the aqueous cleavage of the P-O bond of PO(OH)2-OSi(OH)3 (a cluster model of phosphosilicate glass) by HF with H3O⁺ (associative mechanism, 3 additional explicit waters, preformed etchant complex at 1 mol/L) was studied in ωB97M-V/SMD//B3LYP-D4 (remark: this method missed its lab check), where its ΔE$_{el}$(separated reactants → reactant complex) equals -73.2 kJ/mol, its E$_{el}$(TS1) − E$_{el}$(separated reactants) for P–F bond formation with H transfer equals 0.3 kJ/mol, its ΔE$_{elec}$ of the first intermediate (adduct) vs. separated reactants equals -32.7 kJ/mol, its ΔE(TS2, H transfer) relative to separated reactants equals 7.7 kJ/mol, its ΔE$_{el}$(separated reactants → adduct IM2) equals 2.2 kJ/mol and its E$_{elec}$ of the P–O cleavage/H-transfer transition state TS3 relative to the sum of the isolated reactant energies equals 20.6 kJ/mol.

Within RPBE//r2SCAN+rVV10, the removal of one surface atom as SiCl4(g) on initially bare β-Si$_3$N$_4$(10-10) surface after substitution of 3 Cl for each of 2.3 N atoms per nm² (in-plane supercell area: 1.32 nm2) (remark: not checked against measurements; a rebuilt layer, which a real surface needn't reach; an upper bound) is found to have an energy of removal at the most favourable site found, using surface ligands where any are needed of 5.17 eV.

the aqueous equilibrium [InCl(H2O)5]²⁺ ⇌ [InCl(OH)(H2O)4]⁺ + H⁺ was studied in r2SCAN-D4/SMD//B3LYP-D4 with no outer waters and a literature proton hydration energy (remark: the same calculation in ωB97M-V/SMD missed its lab check; the method's mean absolute error on like measurements is 4.0 log units), where its pKa value at 25 °C equals 1.5.

Within rev-vdW-DF2, SiBr adsorbed on Si-terminated tetragonal MoSi2(112) precovered with 12.1 O per nm² (1.24 nm² cell) (remark: the surface itself rearranges; the layer has a lower arrangement that the search missed; may include a further rebuilding of the surface) is found to have a nearest-neighbour distance from adsorbate Si to surface Si of 2.34 Å, a minimum adsorbate–surface Si–Mo distance of 3.19 Å, a minimum adsorbate–surface Br–Si distance of 2.60 Å and a d(Si–Br) in the adsorbate of 2.45 Å.

Within r2SCAN+rVV10, one H2O molecule in Al$_2$O$_3$ glass (energetically preferred site in one glass model, centered 1.59 Å from the nearest atom of the unperturbed network, closest approach H–O at 1.64 Å, guest at rest) (remark: a learned potential made the glass; bonds of the glass change; for the intact gas, which may also react with the glass) is found to have a harmonic wavenumber ν̃ of the highest-frequency guest mode in a rigid glass matrix of 3410 cm⁻¹, a harmonic vibrational frequency of the guest's 2nd highest mode with the glass atoms frozen of 2880 cm⁻¹, a rigid-host harmonic frequency ω of guest mode 3 (in descending order of frequency) of 1660 cm⁻¹, a 4th highest harmonic vibrational wavenumber of the guest in the rigid glass of 920 cm⁻¹, a 5th highest harmonic vibrational wavenumber of the guest in the rigid glass of 860 cm⁻¹ and a 6th highest harmonic vibrational wavenumber of the guest in the rigid glass of 650 cm⁻¹.

Within rev-vdW-DF2, TiH(CH$_3$)Cl$_2$* on Al-terminated Al$_3$Ti(110) (remark: this method missed its lab check) is found to have a ΔE$_{form}$ (ref. Ti(s), CH$_4$(g), HCl(g), H$_2$(g)) of -3.93 eV.

An O atom (bonded to 3 In and 1 Ga at 1.89 to 2.29 Å) in low-density a-InGaZnO$_4$ (ρ = 5.24 g/cm³) (sample 6, generated by quenching, no defect introduced) was studied in r²SCAN (remark: such values missed their lab check; a learned potential made the glass), where its nuclear quadrupole coupling constant C_Q of ¹⁷O equals 2.26 MHz and its electric-field-gradient (EFG) asymmetry η equals 0.28.

Within DD-RSH-CAM, Ta on Ga's site in CuAu-ordered GaAlAs2 in P-4m2 (an ordered alloy) (remark: spin-orbit coupling matters here, and is left out; less sure for a partly filled d or f shell) is found to have an E(2+/+) - E$_{VBM}$ of 0.30 eV, an E$_{CBM}$ - E(2+/+) of 1.73 eV, an E(+/0) - E$_{VBM}$ of 0.83 eV and a donor ionization energy (+/0) of 1.21 eV.

the gas-phase dissociative electron attachment e⁻ + LaBr2(NH2) → LaBr(NH2) + Br⁻ was studied in r2SCAN-D4//ωB97X-D3(BJ) (remark: not checked against measurements), where its thermodynamic energy threshold E$_{thr}$ at 0 K equals 1.44 eV.

CCHCHC(ads) → 2 CHC(ads) on NbSi$_2$(10-12) with Si termination was studied in harmonic transition-state theory on r2SCAN+rVV10//rev-vdW-DF2 (remark: the same calculation in rev-vdW-DF2 missed its lab check on barriers), where its log10 of the forward rate constant in s⁻¹ at 200 °C equals -3.7, its log10 of the forward rate constant in s⁻¹ at 300 °C equals -0.7, its log10 of the forward rate constant in s⁻¹ at 400 °C equals 1.5 and its log10 of the reverse rate constant in s⁻¹ at 300 °C, per site at unit coverages equals -1.0.

Gd,Si-codoped m-HfO$_2$ (P21/c), 6.25% Gd and 3.12% Si per cation site, compensating V_O on 1.56% of O sites (zero external stress, random alloy modelled by one Hf$_{29}$Gd$_2$SiO$_{63}$ SQS) was studied in r2SCAN+rVV10 (remark: not checked against measurements), where its mean optical dielectric constant equals 4.47.

Within r2SCAN+rVV10, the reaction H2Se(g) → SeH* + H* (dissociative adsorption) at two bonded surface atoms (bare Si and bare Si) on otherwise H-covered Si(110) (1.25 nm² cell) (remark: not checked against measurements) is found to have an adsorption energy before reaction (negative if bound) of -0.85 eV and an energy of the product relative to the separated reactants of -2.89 eV.

the surface reaction Al(iPr-amd)I2(ads) → AlI$_2$(ads) + iPr-amd(ads) on CoAl(110) (Al/Co termination) (iPr-amd: N,N'-diisopropylacetamidinate) was studied in r2SCAN+rVV10//rev-vdW-DF2 (remark: the same calculation in rev-vdW-DF2 missed its lab check; an adsorbate has partly split; only an estimate, as no saddle converged; the slab's lower magnetic state isn't used; further bonds break past the saddle), where its forward activation barrier from the adsorbed reactant equals 3.80 eV.

Within r2SCAN on r2SCAN+rVV10 geometries, Y dopant on the Al sublattice at the (21-30)-plane 180° domain wall in wurtzite AlN (IDB* inversion domain boundary, kinks every 2½ unit cells, wall step by motion of these kinks, defect charge 0, 1 defect per 82 Å² of wall) (remark: not checked against measurements) is found to have a barrier to the wall stepping through the defect in the more favourable direction of 0.805 eV, an energy barrier for the domain wall to step through the defect in the harder direction of 0.837 eV, an overall activation energy for the domain wall to cross the defect, easier direction of 1.178 eV, an overall DW propagation barrier across the defect site (harder direction) of 1.189 eV and a DW migration barrier, defect-free, same wall area of 1.027 eV.

Within DD-PBE0 on HSE06 geometries, the (F$_{O}$ + Sn$_{Si}$) complex in α-quartz SiO$_2$ in P3$_2$21 (charge 0, spin 1/2, about C1 symmetry, nucleus: Sn with 3 O at 1.93 to 1.97 Å, part of the defect and with the most spin) is found to have a spin density integrated over the atom's Voronoi cell of 0.522 electrons.

Within optB88-vdW//rev-vdW-DF2, AlH(CH3) adsorbed on Al/Ni-terminated NiAl(110) precovered with 8.5 CO per nm² (0.94 nm² cell) (remark: the same calculation in rev-vdW-DF2 missed its lab check on clean surfaces; the layer rearranges into a higher form than its reference, and a lower one may exist) is found to have a reaction energy for formation from Al(s) and CH$_4$(g) of -0.13 eV.

An O atom (neighbours In at 2.14 Å (which has 3 O), In at 2.17 Å (6 O), In at 2.18 Å (5 O), In at 2.41 Å (6 O); 2.83 Å from the defect) at an O vacancy holding one H (charge 0; as H on metal; the missing O was bonded to 2 In and 2 Ga; nearest metals Ga at 1.9 Å, Ga at 2.1 Å, In at 2.2 Å, In at 2.6 Å and Ga at 3.4 Å) in amorphous indium gallium oxide with an atomic In:Ga ratio of 2:1 was studied in HSE06 on r2SCAN geometries (remark: a learned potential made the glass; it may ionize in a larger cell; this form is never the stable one in HSE06), where its atomic s spin population ρ$_s$ in the PAW sphere equals 0.010 electrons and its atomic p spin population (PAW sphere) equals 0.075 electrons.

Al_Hf–V_Hf defect complex in Al$_3$Hf in I4/mmm (TiAl3 prototype, Pearson symbol tI8) was studied in r²SCAN (remark: not checked against measurements; its lowest form is 2 × Hf vacancy plus Al interstitial), where its pressure derivative of the migration enthalpy, ∂H$_m$/∂p, for jumps within the basal plane equals -1.3 Å3, its Vineyard attempt frequency in the basal plane equals 200 THz and its unstable-mode frequency (magnitude) at the saddle point for a jump in the ab plane equals 2.1 THz.

the fcc Cu Σ17(410)[001] STGB with a solute Si atom (0.79 nm² per solute atom) was studied in GGA-PBEsol (remark: the same calculation in r2SCAN missed its lab check), where its segregation energy at the most stable site, relative to a substitutional site in bulk Cu (negative = favorable segregation) equals -0.33 eV.

A surface Ru atom (bonded to 6 Al and 4 Ru, and to 2 Cl of the adsorbate; 0.1 Å above the adsorbate-free surface's top heavy atom) beside reacted PCl3 (split into P (on Al and Ru) and 3 × Cl (on Al and Ru)) on clean RuAl(110) (θ = 1.00 nm⁻²) was studied in PBEsol ΔSCF on r2SCAN+rVV10 geometries (remark: its lab check passed, but had no case like this; other products may be lower), where its Ru 3d5/2 chemical shift referenced to the substrate's own Ru 3d5/2 line equals 0.09 eV.

The (F$_{N}$ + V$_{Ga}$) complex in wurtzite GaN in P6$_3$mc (total magnetic moment 2 μB for q = +1 and 1 μB for q = 0) was studied in r²SCAN (remark: the spin is unsure; this method missed its lab check), where its E(+/0) - E$_{VBM}$ equals 0.66 eV and its donor ionization energy (+/0) equals 1.71 eV.

Within r²SCAN, an In atom (bonded to 5 O; 3.75 Å from the defect) at interstitial H (charge +1; as a hydroxyl; nearest metals Zn at 2.4 Å, In at 2.5 Å, Zn at 2.5 Å, In at 2.6 Å and In at 2.6 Å) in amorphous In-Ga-Zn oxide (In:Ga:Zn = 4:2:3) (remark: such values missed their lab check, which had only other elements; a learned potential made the glass; the sign means little, as η is near 1) is found to have a C_Q(¹¹⁵In) of -176 MHz and an electric-field-gradient (EFG) asymmetry η of 0.90.

Zn/O co-substituted zinc-blende GaN with cation-site Zn and anion-site O fractions of 8.33% and 8.33% respectively (zero external stress, random alloy modelled by one Ga$_{44}$Zn$_4$N$_{44}$O$_4$ SQS) was studied in LDA (remark: not checked against measurements), where its unit-cell edge length a equals 4.462 Å.

the gas-phase dissociative electron attachment e⁻ + SiMe2(SH) → SiMe2⁻ + SH was studied in r2SCAN-D4//ωB97X-D3(BJ) (remark: not checked against measurements), where its thermodynamic energy threshold E$_{thr}$ at 0 K equals 2.48 eV.